Relaxed structures from a DFT study of randomly placed I atoms on Al sites in Al (Fm-3m); 2.9 per 100 lattice sites

They can include metastable forms, forms that only their symmetry keeps from distorting, and reference structures, such as a clean host or a free molecule. Many lattices were held, and may come from another functional. Learned potentials proposed many of the starting structures, and made any amorphous part.

A periodic cell (202 Al and 6 I atoms), relaxed in PBEsol with the lattice free:
208
Lattice="4.0046 -10.0955 10.1155 4.1211 -8.255 -12.3659 14.1117 6.0721 -0.0234" pbc="T T T"
Al 12.295 -6.161 -10.325
Al 10.201 -4.095 -10.252
Al 14.168 -4.04 -10.267
Al 16.227 -2.122 -10.277
Al 10.275 -8.126 -10.201
Al 5.973 -8.063 -10.051
Al 8.221 -6.035 -10.127
Al 18.286 -4.031 -10.133
Al 10.185 -10.276 -8.273
Al 8.15 -8.148 -8.254
Al 12.182 -4.134 -8.259
Al 14.156 -2.094 -8.265
Al 6.117 -10.23 -8.168
Al 12.198 -8.234 -8.247
Al 14.153 -6.209 -8.221
Al 18.296 -6.208 -8.194
Al 6.102 -6.09 -8.195
Al 10.239 -6.139 -8.22
Al 8.164 -4.095 -8.214
Al 16.173 -4.101 -8.187
Al 16.163 -0.069 -8.19
Al 4.045 -8.123 -8.124
Al 10.17 -12.298 -6.295
Al 12.162 -10.261 -6.271
Al 8.155 -10.246 -6.293
Al 18.219 -8.25 -6.28
Al 8.148 -6.191 -6.25
Al 16.205 -6.205 -6.294
Al 14.059 -0.087 -6.317
Al 6.133 -12.296 -6.227
Al 14.191 -8.257 -6.244
Al 6.135 -8.195 -6.226
Al 10.167 -8.222 -6.238
Al 12.182 -6.211 -6.22
Al 4.151 -6.097 -6.22
Al 10.158 -4.166 -6.22
Al 14.146 -4.189 -6.23
Al 18.226 -4.174 -6.231
Al 6.168 -4.12 -6.232
Al 12.143 -2.153 -6.243
Al 16.145 -2.179 -6.239
Al 8.163 -2.103 -6.225
Al 10.218 -14.293 -4.289
Al 8.153 -12.26 -4.257
Al 16.23 -12.261 -4.267
Al 18.222 -10.222 -4.263
Al 20.215 -8.188 -4.265
Al 6.191 -2.121 -4.265
Al 8.17 -0.134 -4.282
Al 12.156 -12.224 -4.239
Al 6.126 -10.253 -4.223
Al 10.141 -10.237 -4.235
Al 14.195 -10.246 -4.24
Al 4.148 -8.274 -4.205
Al 8.124 -8.241 -4.222
Al 12.17 -8.232 -4.22
Al 16.196 -8.21 -4.248
Al 6.115 -6.213 -4.215
Al 10.131 -6.229 -4.202
Al 14.185 -6.21 -4.224
Al 18.187 -6.18 -4.24
Al 8.154 -4.185 -4.209
Al 12.124 -4.237 -4.2
Al 4.19 -4.079 -4.195
Al 16.163 -4.147 -4.207
Al 14.041 -2.271 -4.184
Al 10.16 -2.164 -4.213
Al 12.167 -0.149 -4.211
Al 13.916 2.04 -4.176
I 16.054 -0.01 -4.1
Al 6.234 0.075 -2.259
Al 8.147 -18.151 -2.171
Al 12.141 -14.225 -2.193
Al 7.965 -14.08 -2.165
Al 6.048 -12.188 -2.181
Al 10.13 -12.232 -2.194
Al 14.159 -12.197 -2.182
Al 18.245 -12.179 -2.213
Al 8.12 -10.24 -2.187
Al 12.15 -10.22 -2.199
Al 16.188 -10.206 -2.223
Al 20.213 -10.157 -2.205
Al 6.128 -8.249 -2.157
Al 10.146 -8.24 -2.174
Al 14.169 -8.199 -2.2
Al 18.186 -8.168 -2.207
Al 8.146 -6.264 -2.182
Al 12.14 -6.213 -2.177
Al 16.168 -6.168 -2.198
Al 6.245 -4.282 -2.159
Al 10.103 -4.198 -2.165
Al 18.19 -4.139 -2.164
Al 8.093 -2.12 -2.191
Al 10.133 -0.213 -2.192
Al 13.988 3.957 -2.225
Al 9.83 -15.912 -2.125
Al 16.209 -14.122 -2.121
Al 4.202 -6.217 -2.115
Al 14.116 -4.218 -2.149
Al 16.148 -2.255 -2.09
Al 12.066 -2.234 -2.135
Al 13.96 -0.219 -2.105
Al 11.967 1.955 -2.083
Al 2.038 -4.032 -1.996
I 4.24 -1.99 -1.871
Al 14.08 1.75 -0.286
Al 12.145 -12.207 -0.156
Al 16.187 -12.158 -0.171
Al 14.15 -10.178 -0.178
Al 18.204 -10.174 -0.168
Al 16.16 -8.166 -0.185
Al 18.162 -6.133 -0.155
Al 12.004 -0.244 -0.168
Al 16.114 -0.187 -0.183
Al 8.039 -16.185 -0.067
Al 10.134 -14.181 -0.098
Al 8.1 -12.175 -0.108
Al 6.088 -10.194 -0.121
Al 10.129 -10.215 -0.141
Al 4.072 -8.185 -0.086
Al 8.127 -8.229 -0.12
Al 12.147 -8.203 -0.144
Al 20.168 -8.124 -0.135
Al 6.153 -6.27 -0.103
Al 10.153 -6.229 -0.127
Al 14.135 -6.173 -0.133
Al 4.091 -4.433 -0.089
Al 8.194 -4.308 -0.112
Al 12.083 -4.163 -0.105
Al 16.143 -4.168 -0.111
Al 9.977 -2.155 -0.095
Al 14.09 -2.209 -0.12
I 3.603 0.569 -0.089
Al 12.257 4.243 -0.069
Al 6.367 -2.356 -0.039
Al 1.482 -2.116 -0.006
Al 7.917 -0.125 0.003
Al 10.06 1.969 -0.008
Al 6.125 2.164 0.112
I 3.942 -2.112 1.725
Al 14.174 -12.193 1.846
Al 16.149 -10.152 1.827
Al 18.146 -8.116 1.844
Al 8.114 -14.161 1.896
Al 6.071 -12.152 1.9
Al 10.123 -12.167 1.913
Al 8.086 -10.157 1.932
Al 12.139 -10.183 1.893
Al 6.052 -8.159 1.948
Al 10.129 -8.174 1.92
Al 14.13 -8.149 1.882
Al 8.116 -6.186 1.94
Al 12.114 -6.132 1.91
Al 16.118 -6.124 1.883
Al 10.074 -4.088 1.949
Al 14.093 -4.112 1.922
Al 18.156 -4.108 1.893
Al 12.048 -2.058 1.943
Al 16.152 -2.112 1.915
Al 14.152 -0.247 1.907
I 12.175 2.04 1.895
Al 3.995 -6.118 2.011
Al 6.152 -4.261 1.986
Al 1.792 -4.225 1.953
Al 9.959 -0.129 1.99
Al 8.028 -2.088 2.061
Al 6.069 -14.131 3.812
Al 14.187 -10.2 3.85
Al 16.138 -8.125 3.849
Al 10.108 -10.161 3.913
Al 8.052 -8.129 3.948
Al 12.151 -8.122 3.933
Al 10.083 -6.062 3.906
Al 14.101 -6.094 3.936
Al 18.114 -6.093 3.902
Al 16.093 -4.073 3.924
Al 12.087 -4.011 3.935
Al 8.088 -12.15 3.972
Al 6.021 -10.154 3.973
Al 4.012 -8.102 3.989
Al 6.058 -6.136 4.035
Al 8.063 -4.068 4.023
Al 14.117 -2.052 4.008
Al 10.048 -2.037 4.046
Al 16.1 -0.023 4.014
Al 4.006 -4.117 4.098
Al 12.079 -0.071 4.103
Al 14.238 -8.22 5.827
Al 10.079 -8.077 5.782
Al 5.981 -12.28 5.922
Al 8.021 -10.093 5.931
Al 16.017 -6.059 5.946
Al 12.059 -5.914 5.866
Al 18.039 -4.055 5.889
Al 8.096 -6.012 5.975
Al 10.057 -3.99 6.045
Al 14.108 -4.011 6.029
Al 16.123 -1.986 6.027
Al 6.042 -8.102 6.056
Al 4.026 -6.062 6.075
Al 12.091 -2.015 6.076
Al 8.284 -7.939 7.835
Al 5.752 -10.2 7.869
I 12.229 -7.894 7.959
Al 4.029 -8.006 8.086
Al 10.02 -5.861 8.129
Al 14.277 -5.856 8.14
Al 16.191 -3.907 8.058

A periodic cell (202 Al and 6 I atoms), relaxed in PBEsol with the lattice free:
208
Lattice="3.8218 -7.9917 -12.2656 -12.582 3.9756 -8.5287 8.1705 11.9798 -3.9084" pbc="T T T"
Al -2.669 3.924 -22.731
Al -0.539 5.845 -22.688
Al -6.712 -2.078 -20.777
Al -4.638 -0.127 -20.736
Al -2.567 1.843 -20.719
Al -4.633 3.886 -20.742
Al -2.573 5.858 -20.718
Al -0.53 7.839 -20.716
Al -0.496 3.796 -20.646
Al 1.578 5.862 -20.643
Al -6.695 -4.121 -18.75
Al -8.73 -2.079 -18.799
Al -6.677 -0.106 -18.772
Al -0.626 9.853 -18.762
Al -4.632 -2.173 -18.708
Al -4.615 1.87 -18.733
Al -2.555 3.807 -18.709
Al -0.515 5.789 -18.725
Al -4.616 5.869 -18.748
Al 1.518 7.782 -18.676
Al -2.602 7.85 -18.743
Al -2.648 -0.163 -18.599
Al -0.445 1.812 -18.636
Al 1.679 4.089 -18.371
Al 1.75 0.098 -18.34
Al 3.741 6.093 -18.297
Al 3.806 2.108 -18.249
Al 5.813 4.087 -18.227
Al 1.424 9.812 -16.915
Al -8.716 -0.086 -16.813
Al -6.667 1.903 -16.785
Al -2.617 5.8 -16.759
Al -0.578 7.708 -16.822
Al -2.736 9.888 -16.803
Al -6.661 -2.124 -16.738
Al -4.62 -0.146 -16.696
Al -4.618 3.835 -16.713
Al -0.493 3.827 -16.676
Al -4.629 7.855 -16.725
Al -2.539 1.843 -16.65
Al -4.481 -3.907 -16.452
Al -2.361 -5.822 -16.352
Al -2.43 -1.944 -16.432
Al 1.696 2.084 -16.356
Al 1.665 6.047 -16.398
Al -0.354 -3.873 -16.286
Al 1.711 -1.872 -16.264
Al -0.379 0.092 -16.349
Al 3.773 0.058 -16.291
Al 3.759 4.079 -16.274
Al 3.757 8.113 -16.312
Al 5.838 2.044 -16.227
Al 7.878 4.009 -16.204
Al 5.822 6.055 -16.242
Al -0.696 9.765 -15.21
Al -6.693 -0.089 -14.815
Al -8.742 1.941 -14.831
Al -6.733 3.925 -14.784
Al -4.686 5.823 -14.758
Al -0.576 5.766 -14.753
Al -4.614 1.809 -14.702
Al -2.565 3.83 -14.71
Al -2.622 7.715 -14.727
Al -6.609 7.916 -14.651
Al -2.556 11.923 -14.655
Al -4.517 9.863 -14.597
Al -4.48 -1.925 -14.51
Al -2.44 0.041 -14.394
Al -0.319 2.114 -14.411
Al -0.344 -5.903 -14.272
Al -2.389 -3.889 -14.328
Al 1.713 -3.918 -14.251
Al -0.344 -1.897 -14.315
Al 3.801 -1.944 -14.251
Al 1.725 0.101 -14.3
Al 3.779 2.054 -14.287
Al 1.734 4.12 -14.342
Al 3.828 6.059 -14.257
Al 5.856 0.002 -14.246
Al 7.919 1.972 -14.232
Al 9.979 3.922 -14.197
Al 5.856 4.029 -14.245
Al 7.922 5.992 -14.224
Al 5.886 8.001 -14.189
Al 0.744 11.723 -14.218
I 1.518 8.391 -14.035
Al -8.758 -0.047 -12.871
Al -6.85 1.964 -12.813
Al -4.74 3.743 -12.789
Al -10.694 1.947 -12.701
Al -8.753 3.995 -12.708
Al -2.782 5.654 -12.699
Al -6.661 5.906 -12.7
Al -4.606 7.812 -12.664
I -1.552 9.695 -12.586
Al -2.291 2.129 -12.499
Al -6.51 9.912 -12.546
Al -4.404 11.859 -12.509
Al -0.253 4.134 -12.376
Al -0.526 6.995 -12.38
Al -2.333 13.768 -12.41
Al -4.396 15.886 -12.423
Al 1.784 -5.996 -12.287
Al 3.812 -4.004 -12.272
Al -0.311 -3.927 -12.292
Al -2.335 -1.896 -12.295
Al 1.769 -1.946 -12.298
Al 3.842 0.028 -12.284
Al -0.303 0.111 -12.328
Al 5.92 1.969 -12.255
Al 1.768 2.102 -12.31
Al 5.891 -2.034 -12.241
Al 7.958 3.932 -12.229
Al 3.911 3.984 -12.24
Al 9.985 5.924 -12.221
Al 5.942 5.975 -12.195
Al 7.99 7.966 -12.185
Al 2.023 5.978 -12.129
Al 4.037 8.012 -12.031
Al 2.074 10.336 -11.935
I -5.05 -0.019 -11.717
Al -0.09 12.15 -11.732
Al -6.739 3.928 -10.779
Al -8.767 1.984 -10.709
Al -4.624 5.622 -10.638
Al -8.605 5.952 -10.572
Al -3.911 2.661 -10.469
Al -10.64 3.967 -10.545
Al -6.467 7.83 -10.516
Al -8.479 9.906 -10.48
Al -4.569 9.963 -10.547
Al 1.789 -3.999 -10.297
Al -0.245 -1.959 -10.314
Al 3.86 -2.029 -10.284
Al 1.826 0.038 -10.345
Al 3.915 1.984 -10.275
Al -0.188 2.177 -10.283
Al -2.361 11.821 -10.277
Al 5.914 -0.052 -10.242
Al -2.173 0.234 -10.227
Al 1.951 4.028 -10.223
Al 5.949 3.958 -10.199
Al -1.983 4.487 -10.233
Al 7.943 5.943 -10.228
Al 9.986 7.96 -10.209
Al 4.009 5.999 -10.097
Al 6.032 7.983 -10.07
Al 1.993 8.149 -10.119
Al -0.062 14.216 -10.071
Al 0.167 6.148 -9.985
I -2.579 7.965 -10.008
Al -3.967 -1.896 -9.934
Al 4.051 10.017 -9.948
Al 0.089 10.136 -9.86
Al 2.064 12.17 -9.867
I -5.985 1.95 -8.785
Al -8.599 3.859 -8.536
Al -6.547 5.735 -8.519
Al -0.106 -0.008 -8.37
Al 1.847 -2.022 -8.311
Al 3.886 -0.04 -8.29
Al 1.979 1.999 -8.315
Al -2.269 2.332 -8.344
Al -4.651 7.671 -8.266
Al 5.905 1.936 -8.227
Al 3.978 3.999 -8.156
Al 0.048 4.122 -8.194
Al -4.082 4.446 -8.17
Al -2.021 -1.97 -8.08
Al 6.038 5.959 -8.08
Al 8.016 7.986 -8.099
Al -3.912 0.071 -7.978
Al 2.077 6.07 -8.034
Al 4.04 8.005 -8.024
Al 0.066 8.085 -7.958
Al -2.008 10.131 -8.018
Al -0.035 12.162 -7.998
Al -1.912 6.048 -7.928
Al 6.055 9.954 -7.926
Al 2.07 10.084 -7.927
Al 4.04 12.062 -7.883
Al -0.085 -1.95 -6.151
Al 1.944 -0.058 -6.222
I -0.219 2.021 -6.218
Al 3.881 2.001 -6.171
Al -6.141 4.136 -6.192
Al -4.046 2.125 -6.045
Al 2.06 4.096 -6.026
Al -2.199 4.18 -5.968
Al 0.018 5.988 -5.971
Al 4.053 6.008 -6.019
Al -4.136 6.178 -6.03
Al 6.09 7.941 -5.988
Al 2.018 8.032 -5.973
Al -2.154 -0.081 -5.937
Al 4.056 9.995 -5.924
Al 8.116 9.962 -5.947
Al 6.083 11.974 -5.897
Al -0.071 -0.06 -3.978
Al 1.967 2.048 -4.013
Al 4.04 4 -4.014
Al 2.037 6.034 -3.964
Al 4.07 7.973 -3.963
Al -2.186 2.068 -3.917
Al -0.048 4.106 -3.924
Al 6.15 9.927 -3.935
Al -0.052 2.005 -2.026
Al 2.022 4.006 -1.963

A periodic cell (202 Al and 6 I atoms), relaxed in PBEsol with the lattice free:
208
Lattice="0.2806 7.9962 12.1805 -0.2002 -12.1136 8.1998 16.5778 0.3597 0.1378" pbc="T T T"
Al 2.014 0.562 1.621
Al 16.426 -1.708 1.952
Al 14.408 0.324 2.029
Al 8.29 -1.838 2.108
Al 12.286 -1.85 2.054
Al 6.343 0.18 2.099
Al 10.288 0.166 2.079
I 3.631 -1.735 2.461
Al 0.053 0.621 3.447
Al 2.215 -5.639 4.137
Al 16.318 -3.987 4.076
Al 12.225 0.25 4.102
Al 2.337 2.069 4.09
Al 6.272 -5.859 4.185
Al 8.319 -3.852 4.154
Al 12.205 -3.875 4.153
Al 6.424 -1.818 4.21
Al 10.347 -1.832 4.156
Al 8.397 0.199 4.176
Al 14.336 2.131 4.212
Al 6.414 2.241 4.173
Al 10.347 2.216 4.159
Al 4.382 -3.875 4.312
Al 4.488 0.289 4.296
I 14.424 -1.573 4.468
I 1.164 -1.701 4.713
Al 14.191 -7.921 6.066
Al 0.162 1.791 6.096
Al 2.217 3.956 6.142
Al 6.223 -7.891 6.238
Al 10.191 -7.93 6.191
Al 2.307 -7.546 6.204
Al 8.27 -5.911 6.213
Al 12.2 -5.922 6.228
Al 10.236 -3.901 6.21
Al 6.402 -3.849 6.25
Al 4.443 -1.808 6.237
Al 8.388 -1.82 6.198
Al 6.459 0.226 6.248
Al 10.411 0.183 6.234
Al 12.46 2.124 6.232
Al 8.437 2.208 6.22
Al 4.448 2.253 6.248
Al 14.557 4.06 6.221
Al 10.467 4.169 6.214
Al 4.411 -5.84 6.326
Al 12.219 -1.906 6.348
Al 2.497 0.243 6.26
Al 2.51 -3.884 6.362
Al 14.295 -3.933 6.359
Al 0.246 -5.317 6.511
Al 14.653 0.323 6.51
Al 0.045 -2.619 7.073
Al -0.108 -7.941 7.427
Al 1.89 -9.819 7.735
Al 3.981 -11.822 8.121
Al 6.131 -9.922 8.246
Al 14.088 -9.912 8.192
Al 12.187 -7.924 8.209
Al 14.322 -5.968 8.203
Al 12.175 -3.954 8.218
Al 2.401 -1.833 8.242
Al 0.216 -0.092 8.208
Al 2.303 2.105 8.204
Al 12.529 4.14 8.229
Al 4.366 4.202 8.205
Al 8.458 4.202 8.24
Al 16.692 4.224 8.227
Al 10.123 -9.932 8.255
Al 4.183 -7.921 8.294
Al 8.186 -7.932 8.261
Al 6.311 -5.893 8.314
Al 10.199 -5.941 8.27
Al 4.408 -3.85 8.307
Al 8.318 -3.874 8.272
Al 10.294 -1.85 8.284
Al 6.393 -1.822 8.253
Al 4.442 0.208 8.253
Al 8.409 0.194 8.264
Al 12.478 0.182 8.271
Al 6.443 2.225 8.253
Al 10.461 2.176 8.262
Al 14.311 -1.862 8.383
Al 14.617 2.237 8.378
Al 2.173 -5.931 8.467
Al 16.504 -4.037 9.175
Al 16.339 -9.377 9.673
Al 2.1 -8.207 10.147
Al 0.184 1.956 10.089
Al 2.251 4.123 10.065
Al 16.278 -6.493 10.151
Al 13.998 -3.976 10.172
Al 2.395 -3.741 10.249
Al 12.248 -1.873 10.238
Al 2.359 0.095 10.179
Al 4.398 2.215 10.208
Al 6.426 4.214 10.229
Al 12.544 6.128 10.235
Al 4.363 6.19 10.222
Al 8.483 6.179 10.25
Al 16.699 6.291 10.162
Al 4.179 -10.001 10.295
Al 12.096 -9.957 10.279
Al 8.138 -9.934 10.313
Al 14.058 -8.055 10.289
Al 6.196 -7.941 10.305
Al 10.189 -7.94 10.297
Al 12.202 -5.99 10.281
Al 4.288 -5.899 10.3
Al 8.25 -5.915 10.33
Al 6.359 -3.857 10.307
Al 10.274 -3.916 10.308
Al 4.426 -1.793 10.28
Al 8.368 -1.845 10.315
Al 6.432 0.202 10.278
Al 10.429 0.183 10.287
Al 14.65 0.166 10.331
Al 8.459 2.199 10.269
Al 12.546 2.157 10.272
Al 10.494 4.164 10.259
Al 14.63 4.214 10.277
Al 0.178 -2.032 10.366
Al 15.987 -4.083 11.848
Al 2.161 6.087 12.025
Al 14.264 -1.987 12.128
Al 0.402 0.073 12.087
Al 2.347 2.154 12.056
Al 4.434 0.226 12.24
Al 4.369 4.2 12.204
Al 16.713 4.299 12.163
Al 8.579 8.174 12.248
Al 12.586 8.16 12.245
Al 16.323 -8.194 12.306
Al 4.172 -7.963 12.329
Al 14.296 -6.114 12.318
Al 6.249 -5.923 12.345
I 1.765 -5.801 12.309
Al 12.276 -3.999 12.332
Al 4.412 -3.834 12.317
Al 2.384 -1.863 12.346
Al 10.359 -1.899 12.318
Al 6.382 -1.838 12.336
Al 12.479 0.129 12.255
Al 8.44 0.176 12.307
Al 6.457 2.215 12.258
Al 10.48 2.155 12.286
Al 14.656 2.185 12.263
Al 12.568 4.133 12.254
Al 8.506 4.19 12.271
Al 10.561 6.147 12.265
Al 6.464 6.202 12.253
Al 14.627 6.194 12.289
Al 12.204 -7.974 12.373
Al 8.215 -7.914 12.355
Al 10.26 -5.949 12.356
Al 8.312 -3.904 12.358
Al 0.173 -2.887 13.678
Al 0.256 1.953 14.041
Al 2.118 3.982 14.07
Al 2.493 0.338 14.174
Al 14.374 -4.013 14.279
Al 12.37 -1.981 14.312
Al 8.39 -1.886 14.345
Al 10.484 0.117 14.304
Al 6.449 0.21 14.295
Al 12.556 2.078 14.278
Al 8.493 2.173 14.309
Al 4.462 2.306 14.283
Al 10.546 4.115 14.282
Al 14.609 4.126 14.257
Al 6.522 4.202 14.29
Al 6.259 -7.909 14.401
Al 16.284 -6.078 14.396
Al 4.287 -5.966 14.39
Al 12.337 -5.991 14.374
Al 8.273 -5.926 14.391
Al 6.338 -3.891 14.4
Al 10.343 -3.943 14.365
Al 4.447 -1.786 14.356
Al 2.539 -3.852 14.457
I 15.214 -0.276 14.47
Al 2.047 -6.038 16.19
Al 16.446 -3.975 16.235
I 1.577 -1.535 16.18
Al 8.475 0.111 16.342
Al 12.424 0.058 16.337
Al 4.489 0.262 16.314
Al 10.517 2.114 16.335
Al 10.303 -5.958 16.414
Al 14.367 -5.967 16.408
Al 6.242 -5.903 16.424
Al 12.323 -4.009 16.387
Al 8.337 -3.929 16.401
Al 14.325 -2.13 16.448
Al 10.385 -1.95 16.375
Al 6.411 -1.853 16.376
Al 14.391 2.22 16.366
Al 4.338 -3.86 16.474
Al 0.203 0.837 16.796
Al 2.035 -4.073 18.218
Al 4.399 -1.804 18.337
Al 10.353 -3.97 18.435
Al 14.367 -4.035 18.446
Al 6.351 -3.901 18.411
Al 12.372 -1.983 18.416
Al 16.333 -2.003 18.402
Al 8.417 -1.931 18.399
Al 16.495 -3.832 20.403
